Simulation summary

PbO (space group P4/nmm)
functional: HSEsol
remark: of the electrons alone, at long wavelengths
n: 2.34
double refraction: 0.0609
experiment: refractive index 2.61 (litharge), size of the birefringence 0.13 (litharge, at 671 nm, ordinary minus extraordinary index, Li light)

DyFeO3 (space group Pnma)
functional: HSE06 hybrid DFT
remark: of the electrons alone, at long wavelengths
n: 2.23
double refraction: 0.0507
experiment: size of the birefringence 0.034 (orthorhombic perovskite, at 633 nm)